Computed values

Q: What does r²SCAN+U+rVV10 give for trigonal TlBiCoCl₆ (P312)?
A: The hole mass (in the ab plane) is 1.4 m_e and the hole mass (along c) is 0.65 m_e.

Q: What does r²SCAN+rVV10 give for rhombohedral Cs₃NbPoS₃ (R3m)?
A: The hole mass (in the ab plane) is 8.7 m_e and the hole mass (along c) is 12 m_e.

Task: estimate the r²SCAN+rVV10 result for monoclinic Na₂Tl₂P₂S₆ (C2/m).
Answer: hole mass (at 13° from the normal to the ab plane) 0.41 m_e, hole mass (along b) 1.9 m_e and hole mass (at 13° from a) 3.5 m_e

Task: estimate the r²SCAN+rVV10 result for monoclinic BiSbS₃ (C2/m).
Answer: hole mass (at 5° from the normal to the bc plane) 0.32 m_e, hole mass (along b) 0.95 m_e and hole mass (at 5° from c) 1.3 m_e